- 1T-vanadium(IV) sulfide (P-3m1, trigonal), F-on-S substitution (F_S), dopant: F, 12.5%: optPBE-vdW density of electronic states g(E) within roughly 0.4 eV on either side of the Fermi level 0.579 states/eV per atom, DOS spin polarization near EF -0.50 %, net spin magnetic moment per cell 3.262 μ_B, highest spin magnetic moment among all atomic sites 1.057 μ_B
- AgPd3Se6 (R3, rhombohedral): r²SCAN (remark: doubtful) density of electronic states g(E) within roughly 0.4 eV on either side of the Fermi level 0.436 states/eV per atom
- Pt3NiCuAl3 (R3): SG4 density of electronic states g(E) within roughly 0.4 eV on either side of the Fermi level 0.431 states/eV per atom
- CoTeS2 (R-3m, rhombohedral), P-on-S substitution (PS), dopant: P, 12.5%: r²SCAN density of electronic states g(E) within roughly 0.4 eV on either side of the Fermi level 0.372 states/eV per atom
- IrNiCuS4 (Imma, orthorhombic): vdW-DF density of electronic states g(E) within roughly 0.4 eV on either side of the Fermi level 0.550 states/eV per atom
- InNi2La (P6_3/mmc, hexagonal): optB88-vdW density of electronic states g(E) within roughly 0.4 eV on either side of the Fermi level 0.736 states/eV per atom
- Bi2YLa (R-3m, rhombohedral), Ge-on-Bi substitution (GeBi), 1-in-14 replacement: TM density of electronic states g(E) within roughly 0.4 eV on either side of the Fermi level 0.284 states/eV per atom
- MgAg2Sn (P4/mmm): HSE06 density of electronic states g(E) within roughly 0.4 eV on either side of the Fermi level 0.254 states/eV per atom
- SnSi3CGe3 (R3m, rhombohedral): PBEsol density of electronic states g(E) within roughly 0.4 eV on either side of the Fermi level 0.060 states/eV per atom
- Mg6Pd2AlGa (Pmm2): r²SCAN density of electronic states g(E) within roughly 0.4 eV on either side of the Fermi level 0.344 states/eV per atom
- Os2Th (Fd-3m, cubic): vdW-DF-cx density of electronic states g(E) within roughly 0.4 eV on either side of the Fermi level 0.977 states/eV per atom
- Nb2ZrCN2 (P-3m1, trigonal), Ta-on-Zr substitution (TaZr), 1-in-4 replacement: r²SCAN density of electronic states g(E) within roughly 0.4 eV on either side of the Fermi level 0.395 states/eV per atom
- Nb12Se3S (Fm-3): PBEsol density of electronic states g(E) within roughly 0.4 eV on either side of the Fermi level 0.556 states/eV per atom, ΔE_mix vs. Pm-3n Nb3S and Pm-3n Nb3Se 3.161 meV atom⁻¹
- AuCo4Zr (F-43m, cubic), neutral Co on the Au site (CoAu), cell size N_atoms = 24: WC density of electronic states g(E) within roughly 0.4 eV on either side of the Fermi level 1.339 states/eV per atom, DOS spin polarization near EF -67.42 %, net spin magnetic moment per cell 21.61 μ_B, highest spin magnetic moment among all atomic sites 1.692 μ_B
- 4H-Ag (P63/mmc), Lu substituting for Ag (site 2 of 2), 1 in 36: PBEsol (remark: doubtful) density of electronic states g(E) within roughly 0.4 eV on either side of the Fermi level 0.278 states/eV per atom
- Mg3RhCu2 (P-3m1), neutral O interstitial, 36-atom cell: SOGGA density of electronic states g(E) within roughly 0.4 eV on either side of the Fermi level 0.383 states/eV per atom
- Cr3As (Pm-3n), neutral As vacancy, 32-atom cell: HSE06 density of electronic states g(E) within roughly 0.4 eV on either side of the Fermi level 0.578 states/eV per atom
- SnGa3Cu4La2 (C222, orthorhombic), Zn-on-Ga substitution (ZnGa) (5-fold site), 1-in-9 replacement: PBEsol density of electronic states g(E) within roughly 0.4 eV on either side of the Fermi level 0.554 states/eV per atom
- Zn2Cu7Ca3 (C2/m, monoclinic): HISS density of electronic states g(E) within roughly 0.4 eV on either side of the Fermi level 0.364 states/eV per atom
- W3Ta4 (R-3m, rhombohedral), vanadium-on-Ta substitution (next to 5 Ta and 3 W), 1-in-16 replacement: PBEsol density of electronic states g(E) within roughly 0.4 eV on either side of the Fermi level 0.837 states/eV per atom
- PdRhCa2 (Fm-3m, cubic), neutral H interstitial (H_i), cell size N_atoms = 32: PBEsol density of electronic states g(E) within roughly 0.4 eV on either side of the Fermi level 0.392 states/eV per atom
- La2Mg6Si3 (P31m, trigonal), neutral missing Mg atom (VMg) (7-fold site), cell size N_atoms = 66: vdW-DF2 (remark: doubtful) density of electronic states g(E) within roughly 0.4 eV on either side of the Fermi level 0.312 states/eV per atom
- W4YO12 (I4/mmm, tetragonal), neutral W interstitial (W_i), cell size N_atoms = 34: HSE06 density of electronic states g(E) within roughly 0.4 eV on either side of the Fermi level 0.266 states/eV per atom
- NbTi2B4 (Immm, orthorhombic), Zr-on-Nb substitution (ZrNb), 1-in-5 replacement: optB88-vdW density of electronic states g(E) within roughly 0.4 eV on either side of the Fermi level 0.343 states/eV per atom